DFT results

TiZrSrBaO6 (Pmmm, orthorhombic) was studied in PBE+U (remark: doubtful: it includes the strain energy of another functional's geometry), where its E_mix (ref. Ba2ZrTiO6 and Sr2ZrTiO6, both P4/mmm) equals 1.862 meV/atom.